DFT results

Compound & Space group & System & Method & Result \\
\hline
tetragonal Mn₃Fe₄ intermetallic & I4/mmm, tetragonal & - & r²SCAN & ρ 7.29 g/cm^3; E_compound − E_competing phases 62 meV per atom; E_coh 3.99 eV atom⁻¹; D(EF) 0.75 per eV per atom \\
tetragonal hafnium copper silicide Hf₂CuSi₂ & P4/mbm, tetragonal & (111) surface & r²SCAN & vacuum work function 4.21 eV \\
NiTiTeO6 & P-31c & - & r2SCAN+U & net spin moment 0.00 Bohr magnetons per atom \\
tetragonal magnesium chromium vanadium oxide Mg₃₀CrVO₃₂ & P4/mmm, tetragonal & - & r2SCAN+U & modulus of rigidity 118 GPa; E-modulus 285 GPa \\
orthorhombic silver tantalum oxide AgTa₃O₈ & Ibam, orthorhombic & - & HSE06 & calculated VBM–CBM gap 3.80 eV \\
tetragonal bismuth oxide Bi₁₆O₂₅ & I4̄2m, tetragonal & - & r2SCAN+rVV10 & ρ 9.35 g/cm^3; E_compound − E_competing phases 47 meV per atom; E_coh 4.01 eV atom⁻¹ \\
tetragonal HgCd₂ intermetallic & I4/mmm, tetragonal & - & r²SCAN & modulus of rigidity 12 GPa; E-modulus 33 GPa \\
monoclinic gallium aluminum phosphide GaAl₂P₃ & Cc, monoclinic & (010) surface & r²SCAN & ionization potential 5.86 eV \\
orthorhombic zinc indium tin oxide ZnIn₂SnO₆ & Ibca, orthorhombic & - & r2SCANh & net spin moment 0.00 Bohr magnetons per atom \\
PbSb2O6 & P-31m & temperature: 300, mass of: Pb, mass: 87.6 & Boltzmann equation in r2SCAN, with Pb's mass set to 87.6 & relative coherence contribution to the lattice thermal conductivity at 300 K (BTE, r2SCAN, one element's mass changed) 3.57 %; four-phonon contribution to the total scattering rate of heat-carrying phonons at 300 K with one element's mass modified (BTE, r2SCAN) 12.6 %; Λ50 at 300 K (phonon BTE, r2SCAN, mass of one element changed) 25.9 nm; lattice thermal conductivity along the a axis at 300 K from the Boltzmann transport equation in r2SCAN with the atomic mass of one element changed 9.27 W/(m·K); κl,b (300 K, BTE, r2SCAN, mass substitution on one element) 9.27 W/(m·K); r²SCAN Boltzmann transport lattice thermal conductivity κ_lat along c at 300 K with an artificial mass for one element 3.69 W/(m·K) \\
orthorhombic indium orthovanadate & Cmcm, orthorhombic & - & HSE06, with r2SCAN's spin-orbit correction & calculated photodiode band gap 4.71 eV \\
hexagonal scandium iron germanide ScFe₆Ge₆ & P6/mmm, hexagonal & - & r²SCAN & modulus of rigidity 87 GPa; E-modulus 213 GPa \\
rhombohedral Lu₃Fe₇Co₂ intermetallic & R3̄m, rhombohedral & (0001) surface & r²SCAN & vacuum work function 3.06 eV \\
monoclinic molybdenum oxide tribromide & P2₁/c, monoclinic & - & r2SCAN+U+rVV10 with independent particles and r2SCAN+U+rVV10's gap & polarization-dependent absorption edge shift 0.16 eV; independent-particle electronic dielectric constant 6.42 \\
chalcopyrite lithium indium ditelluride & I4̄2d, tetragonal & - & Boltzmann equation in r2SCAN+rVV10 & fraction of the phonon thermal conductivity carried by interband tunneling at 300 K (r2SCAN BTE) 2.00 %; κL,max/κL,min at 300 K (r2SCAN, BTE) 1.32; lattice contribution to the thermal conductivity along the least conducting axis at 300 K, calculated by solving the BTE with the r²SCAN functional 3.96 W/(m·K); mean ratio of phonon line width to phonon frequency at 300 K (DFT-BTE, r2SCAN) 1.30 %; average lattice thermal conductivity at 300 K from the Boltzmann transport equation with r2SCAN 4.39 W/(m·K) \\
orthorhombic MgPdAl intermetallic & Pnma, orthorhombic & - & r2SCAN+rVV10 & B0 93 GPa \\
triclinic mercury molybdenum oxide Hg₃MoO₆ & P1̄, triclinic & - & r2SCAN+rVV10 & B0 53 GPa \\
hexagonal barium osmium nitride Ba₃OsN₃ & P6₃/m, hexagonal & - & r²SCAN & modulus of rigidity 29 GPa; E-modulus 74 GPa \\
Bi2SiO5 & Cmc21 & - & r2SCANh & electronic dielectric constant 4.36; lowest optical phonon frequency at Γ 55 cm-1; top of the phonon spectrum at Γ with the LO–TO correction applied 1090 cm-1 \\
monoclinic lutetium digermanate & C2/m, monoclinic & - & r²SCAN & formation enthalpy -2.81 eV atom⁻¹ \\
rhombohedral Ti₂(PO₄)₃ & R3̄c, rhombohedral & - & HSE06 & average volume per atom 13.7 A^3/atom \\
orthorhombic Y₄ZnGa₃ intermetallic & Pmm2, orthorhombic & - & r²SCAN & net spin moment 0.10 Bohr magnetons per atom \\
orthorhombic calcium niobium nitride Ca₅NbN₅ & Pbcm, orthorhombic & - & AMSET (on r2SCAN's bands) & μn (photodiode) 80.4 cm²/Vs; μp in the photodiode 2.4 cm²/Vs \\
tetragonal Mn₂Fe₃Al₄ intermetallic & I4/mmm, tetragonal & (110) surface & r²SCAN & surface energy γ 1.76 J/m² \\